Simulation summary

At the GGA-PBEsol level, a Co-on-Ni substitution (CoNi) in Ti4Pt3NiGe4 (titanium platinum nickel germanide) (R3m, No. 160) (1-in-4 replacement) shows a calculated width of the largest electronic gap close to E_F of 0.875 eV and a calculated E_LUMO − E_HOMO of 0.000 eV.

According to B3PW91, a neutral S monovacancy (VS) in Al2S2Se (I41md, No. 109) (40-atom host supercell) has a calculated width of the largest electronic gap close to E_F of 3.298 eV and a calculated E_LUMO − E_HOMO of 3.298 eV.